First-principles data

[PBEsol on rescaled r2SCAN geometries] MoP (P-6m2), free-standing 1.18 nm diameter [0001] nanowire, 24 atoms per repeat, as Mo12P12, 300 K, current along the wire (remark: not checked against measurements): ballistic conductance at E − E_F = -0.2 eV = 13.3 G₀, ballistic conductance at E − E_F = -0.1 eV = 10.1 G₀, ballistic conductance at E − E_F = +0.1 eV = 9.81 G₀, ballistic conductance at E − E_F = +0.2 eV = 11.5 G₀
[PBEsol on rescaled r2SCAN geometries] IrAl (Pm-3m), freestanding nanowire (growth direction [110], diameter 1.21 nm), 36-atom Al18Ir18 repeat unit, axial transport at 300 K (remark: not checked against measurements; functionals differ widely on its moments): Sharvin conductance = 11.1 G₀, specific ballistic conductance G_b/A = 0.755 ×10¹⁵ S/m², ballistic conductance per unit area relative to bulk = 2.35, σ/σ_bulk (same constant τ) = 0.943
[RPBE on rescaled r2SCAN geometries] CoSi2 (Fm-3m), freestanding nanowire (growth direction [110], diameter 1.63 nm), 63-atom Co21Si42 repeat unit, axial transport at 300 K (remark: not checked against measurements; the k-mesh may miscount a channel): Sharvin conductance = 15.4 G₀, specific ballistic conductance G_b/A = 0.555 ×10¹⁵ S/m², ballistic conductance per unit area relative to bulk = 0.708, σ/σ_bulk (same constant τ) = 0.434
[PBEsol on rescaled r2SCAN geometries] WC (P-6m2), free-standing 0.87 nm diameter [0001] nanowire, 16 atoms per repeat, as W8C8, 300 K, current along the wire (remark: not checked against measurements): ballistic conductance at E − E_F = -0.2 eV = 9.56 G₀, ballistic conductance at E − E_F = -0.1 eV = 8.08 G₀, ballistic conductance at E − E_F = +0.1 eV = 9.08 G₀, ballistic conductance at E − E_F = +0.2 eV = 7.11 G₀
[PBEsol on rescaled r2SCAN geometries] Ag (Fm-3m), freestanding nanowire (growth direction [111], diameter 0.56 nm), periodic cell of 10 atoms, current parallel to the wire, at 300 K (remark: not checked against measurements; partly reconstructed from the ideal cut): Sharvin conductance = 3.00 G₀, specific ballistic conductance G_b/A = 0.980 ×10¹⁵ S/m², ballistic conductance per unit area relative to bulk = 1.11, σ/σ_bulk (same constant τ) = 0.995
[RPBE on rescaled r2SCAN geometries] Al3Sc (Pm-3m), freestanding nanowire (growth direction [110], diameter 0.95 nm), 24-atom Al18Sc6 repeat unit, axial transport at 300 K (remark: not checked against measurements): ballistic conductance at E − E_F = -0.2 eV = 3.43 G₀, ballistic conductance at E − E_F = -0.1 eV = 5.69 G₀, ballistic conductance at E − E_F = +0.1 eV = 3.19 G₀, ballistic conductance at E − E_F = +0.2 eV = 4.27 G₀
[PBEsol on rescaled r2SCAN geometries] RhSi (P213), freestanding nanowire (growth direction [100], diameter 1.06 nm), 32-atom Rh16Si16 repeat unit, axial transport at 300 K (remark: not checked against measurements): ballistic conductance at E − E_F = -0.2 eV = 2.62 G₀, ballistic conductance at E − E_F = -0.1 eV = 2.41 G₀, ballistic conductance at E − E_F = +0.1 eV = 2.27 G₀, ballistic conductance at E − E_F = +0.2 eV = 2.31 G₀
[PBEsol on rescaled r2SCAN geometries] Pd2Si (P-62m), free-standing 0.56 nm diameter [0001] nanowire, 6 atoms per repeat, as Pd4Si2, 300 K, current along the wire (remark: not checked against measurements; partly reconstructed from the ideal cut): Sharvin conductance = 4.51 G₀, specific ballistic conductance G_b/A = 1.46 ×10¹⁵ S/m², ballistic conductance per unit area relative to bulk = 3.06, σ/σ_bulk (same constant τ) = 4.24
[RPBE on rescaled r2SCAN geometries] TaP (I41md), freestanding nanowire (growth direction [110], diameter 1.24 nm), 36-atom Ta18P18 repeat unit, axial transport at 300 K (remark: not checked against measurements; partly reconstructed from the ideal cut; the k-mesh may miscount a channel): Sharvin conductance = 4.73 G₀, specific ballistic conductance G_b/A = 0.300 ×10¹⁵ S/m², ballistic conductance per unit area relative to bulk = 5.61, σ/σ_bulk (same constant τ) = 2.80
[r2SCAN meta-GGA] MoSi2 (I4/mmm), freestanding nanowire (growth direction [110], diameter 1.65 nm), 72-atom Mo24Si48 repeat unit, axial transport at 300 K (remark: not checked against measurements; the k-mesh may miscount a channel): Sharvin conductance = 4.61 G₀, specific ballistic conductance G_b/A = 0.168 ×10¹⁵ S/m², ballistic conductance per unit area relative to bulk = 1.49, σ/σ_bulk (same constant τ) = 0.474
[PBEsol on rescaled r2SCAN geometries] ZrN (Fm-3m), freestanding nanowire (growth direction [111], diameter 0.62 nm), 20-atom Zr10N10 repeat unit, axial transport at 300 K (remark: not checked against measurements; gapped, so only thermal carriers conduct and the value is very unsure): Sharvin conductance = 0.459 G₀, specific ballistic conductance G_b/A = 0.119 ×10¹⁵ S/m², ballistic conductance per unit area relative to bulk = 0.101, σ/σ_bulk (same constant τ) = 0.0268, ratio of majority-spin to total ballistic conductance = 30 %
[PBEsol + non-self-consistent spin-orbit coupling on rescaled r2SCAN geometries] RhAl (Pm-3m), free-standing 0.82 nm diameter [100] nanowire, 12 atoms per repeat, as Al6Rh6, 300 K, current along the wire (remark: not checked against measurements): ballistic conductance at E − E_F = -0.2 eV = 5.99 G₀, ballistic conductance at E − E_F = -0.1 eV = 5.98 G₀, ballistic conductance at E − E_F = +0.1 eV = 5.96 G₀, ballistic conductance at E − E_F = +0.2 eV = 5.38 G₀
[RPBE on rescaled r2SCAN geometries] Au (Fm-3m), free-standing 0.73 nm diameter [110] nanowire, 7 atoms per repeat, 300 K, current along the wire (remark: not checked against measurements): Sharvin conductance = 5.02 G₀, specific ballistic conductance G_b/A = 0.892 ×10¹⁵ S/m², ballistic conductance per unit area relative to bulk = 1.02, σ/σ_bulk (same constant τ) = 1.09
[GGA-PBEsol] Co (Fm-3m), freestanding nanowire (growth direction [100], diameter 0.73 nm), periodic cell of 14 atoms, current parallel to the wire, at 300 K (remark: not checked against measurements): ballistic conductance at E − E_F = -0.2 eV = 7.54 G₀, ballistic conductance at E − E_F = -0.1 eV = 6.34 G₀, ballistic conductance at E − E_F = +0.1 eV = 5.55 G₀, ballistic conductance at E − E_F = +0.2 eV = 5.80 G₀
[RPBE on rescaled PBEsol geometries] CoAl (Pm-3m), freestanding nanowire (growth direction [110], diameter 0.93 nm), 24-atom Al12Co12 repeat unit, axial transport at 300 K (remark: not checked against measurements): Sharvin conductance = 5.37 G₀, specific ballistic conductance G_b/A = 0.595 ×10¹⁵ S/m², ballistic conductance per unit area relative to bulk = 1.42, σ/σ_bulk (same constant τ) = 1.22, ratio of majority-spin to total ballistic conductance = 55 %
[PBEsol on rescaled r2SCAN geometries] Ta (Im-3m), free-standing 0.63 nm diameter [110] nanowire, 8 atoms per repeat, 300 K, current along the wire (remark: not checked against measurements; functionals differ widely on its moments; its moments gain little, and may vanish with more k-points): ballistic conductance at E − E_F = -0.2 eV = 5.98 G₀, ballistic conductance at E − E_F = -0.1 eV = 5.57 G₀, ballistic conductance at E − E_F = +0.1 eV = 5.56 G₀, ballistic conductance at E − E_F = +0.2 eV = 5.52 G₀
[RPBE on rescaled r2SCAN geometries] TiAl (P4/mmm), freestanding nanowire (growth direction [001], diameter 0.95 nm), indices of the four-atom cell, 18 atoms per repeat, as Al9Ti9, 300 K, current along the wire (remark: not checked against measurements; another spin state competes): Sharvin conductance = 4.00 G₀, specific ballistic conductance G_b/A = 0.426 ×10¹⁵ S/m², ballistic conductance per unit area relative to bulk = 0.595, σ/σ_bulk (same constant τ) = 0.312, ratio of majority-spin to total ballistic conductance = 49 %
[r2SCAN meta-GGA] Al (Fm-3m), freestanding nanowire (growth direction [100], diameter 1.27 nm), periodic cell of 32 atoms, current parallel to the wire, at 300 K (remark: not checked against measurements): ballistic conductance at E − E_F = -0.2 eV = 19.2 G₀, ballistic conductance at E − E_F = -0.1 eV = 21.3 G₀, ballistic conductance at E − E_F = +0.1 eV = 23.6 G₀, ballistic conductance at E − E_F = +0.2 eV = 17.9 G₀
[r2SCAN on rescaled PBEsol geometries] Pt (Fm-3m), free-standing 0.74 nm diameter [110] nanowire, 8 atoms per repeat, 300 K, current along the wire (remark: not checked against measurements; functionals differ widely on its moments; another spin state competes): ballistic conductance at E − E_F = -0.2 eV = 6.53 G₀, ballistic conductance at E − E_F = -0.1 eV = 6.85 G₀, ballistic conductance at E − E_F = +0.1 eV = 7.84 G₀, ballistic conductance at E − E_F = +0.2 eV = 7.25 G₀
[RPBE on rescaled r2SCAN geometries] CoSi (P213), free-standing 0.59 nm diameter [111] nanowire, 20 atoms per repeat, as Co10Si10, 300 K, current along the wire (remark: not checked against measurements; a lower magnetic state may have been missed): ballistic conductance at E − E_F = -0.2 eV = 1.75 G₀, ballistic conductance at E − E_F = -0.1 eV = 2.27 G₀, ballistic conductance at E − E_F = +0.1 eV = 1.79 G₀, ballistic conductance at E − E_F = +0.2 eV = 0.888 G₀
[RPBE on rescaled r2SCAN geometries] NiSi2 (Fm-3m), freestanding nanowire (growth direction [110], diameter 1.34 nm), 41-atom Ni14Si27 repeat unit, axial transport at 300 K (remark: not checked against measurements): ballistic conductance at E − E_F = -0.2 eV = 8.84 G₀, ballistic conductance at E − E_F = -0.1 eV = 7.28 G₀, ballistic conductance at E − E_F = +0.1 eV = 9.18 G₀, ballistic conductance at E − E_F = +0.2 eV = 10.5 G₀
[RPBE on rescaled r2SCAN geometries] CuAl2 (I4/mcm), free-standing 1.91 nm diameter [001] nanowire, 96 atoms per repeat, as Al64Cu32, 300 K, current along the wire (remark: not checked against measurements; the k-mesh may miscount a channel): Sharvin conductance = 23.6 G₀, specific ballistic conductance G_b/A = 0.611 ×10¹⁵ S/m², ballistic conductance per unit area relative to bulk = 0.541, σ/σ_bulk (same constant τ) = 0.304
[RPBE on rescaled r2SCAN geometries] PtAl (P213), freestanding nanowire (growth direction [100], diameter 0.48 nm), 6-atom Al3Pt3 repeat unit, axial transport at 300 K (remark: not checked against measurements; partly reconstructed from the ideal cut): ballistic conductance at E − E_F = -0.2 eV = 2.90 G₀, ballistic conductance at E − E_F = -0.1 eV = 2.99 G₀, ballistic conductance at E − E_F = +0.1 eV = 3.05 G₀, ballistic conductance at E − E_F = +0.2 eV = 3.74 G₀
[r2SCAN meta-GGA] PtSi (Pnma), freestanding nanowire (growth direction [100], diameter 0.74 nm), 16-atom Pt8Si8 repeat unit, axial transport at 300 K (remark: not checked against measurements; partly reconstructed from the ideal cut; gapped, so only thermal carriers conduct and the value is very unsure): Sharvin conductance = 0.227 G₀, specific ballistic conductance G_b/A = 0.0410 ×10¹⁵ S/m², ballistic conductance per unit area relative to bulk = 0.0898, σ/σ_bulk (same constant τ) = 0.0176
[RPBE on rescaled r2SCAN geometries] NiSi (Pnma), free-standing 1.28 nm diameter [010] nanowire, 36 atoms per repeat, as Ni18Si18, 300 K, current along the wire (remark: not checked against measurements): Sharvin conductance = 8.32 G₀, specific ballistic conductance G_b/A = 0.487 ×10¹⁵ S/m², ballistic conductance per unit area relative to bulk = 0.865, σ/σ_bulk (same constant τ) = 0.498
[RPBE on rescaled r2SCAN geometries] Os (P63/mmc), free-standing 1 nm diameter [0001] nanowire, 24 atoms per repeat, 300 K, current along the wire (remark: not checked against measurements; functionals differ widely on its moments): ballistic conductance at E − E_F = -0.2 eV = 7.87 G₀, ballistic conductance at E − E_F = -0.1 eV = 10.3 G₀, ballistic conductance at E − E_F = +0.1 eV = 13.0 G₀, ballistic conductance at E − E_F = +0.2 eV = 12.9 G₀
[r2SCAN meta-GGA] Ir (Fm-3m), freestanding nanowire (growth direction [110], diameter 0.63 nm), periodic cell of 6 atoms, current parallel to the wire, at 300 K (remark: not checked against measurements; the relaxation wasn't fully converged; magnetic here, unlike the bulk, perhaps spuriously; functionals differ widely on its moments): ballistic conductance at E − E_F = -0.2 eV = 6.36 G₀, ballistic conductance at E − E_F = -0.1 eV = 6.93 G₀, ballistic conductance at E − E_F = +0.1 eV = 7.33 G₀, ballistic conductance at E − E_F = +0.2 eV = 6.96 G₀
[RPBE on rescaled r2SCAN geometries] NiAl (Pm-3m), free-standing 0.42 nm diameter [111] nanowire, 6 atoms per repeat, as Al3Ni3, 300 K, current along the wire (remark: not checked against measurements): ballistic conductance at E − E_F = -0.2 eV = 2.05 G₀, ballistic conductance at E − E_F = -0.1 eV = 2.74 G₀, ballistic conductance at E − E_F = +0.1 eV = 3.81 G₀, ballistic conductance at E − E_F = +0.2 eV = 3.96 G₀
[PBEsol on rescaled r2SCAN geometries] Ni2Si (Pnma), freestanding nanowire (growth direction [001], diameter 0.64 nm), 21-atom Ni14Si7 repeat unit, axial transport at 300 K (remark: not checked against measurements; very sensitive to the Fermi level): Sharvin conductance = 2.25 G₀, specific ballistic conductance G_b/A = 0.548 ×10¹⁵ S/m², ballistic conductance per unit area relative to bulk = 0.895, σ/σ_bulk (same constant τ) = 0.574
[PBEsol + non-self-consistent spin-orbit coupling on rescaled r2SCAN geometries] WSi2 (I4/mmm), freestanding nanowire (growth direction [100], diameter 1.65 nm), 51-atom W17Si34 repeat unit, axial transport at 300 K (remark: not checked against measurements; functionals differ widely on its moments; the k-mesh may miscount a channel): ballistic conductance at E − E_F = -0.2 eV = 9.20 G₀, ballistic conductance at E − E_F = -0.1 eV = 9.50 G₀, ballistic conductance at E − E_F = +0.1 eV = 6.28 G₀, ballistic conductance at E − E_F = +0.2 eV = 6.13 G₀
[r2SCAN meta-GGA] Ru (P63/mmc), freestanding nanowire (growth direction [0001], diameter 0.8 nm), periodic cell of 16 atoms, current parallel to the wire, at 300 K (remark: not checked against measurements; magnetic here, unlike the bulk, perhaps spuriously): ballistic conductance at E − E_F = -0.2 eV = 5.55 G₀, ballistic conductance at E − E_F = -0.1 eV = 5.01 G₀, ballistic conductance at E − E_F = +0.1 eV = 2.60 G₀, ballistic conductance at E − E_F = +0.2 eV = 4.57 G₀
[r2SCAN meta-GGA] TiSi (Pnma), free-standing 0.55 nm diameter [001] nanowire, 8 atoms per repeat, as Ti4Si4, 300 K, current along the wire (remark: not checked against measurements; magnetic here, unlike the bulk, perhaps spuriously; very sensitive to the Fermi level): ballistic conductance at E − E_F = -0.2 eV = 0.503 G₀, ballistic conductance at E − E_F = -0.1 eV = 0.617 G₀, ballistic conductance at E − E_F = +0.1 eV = 1.29 G₀, ballistic conductance at E − E_F = +0.2 eV = 1.80 G₀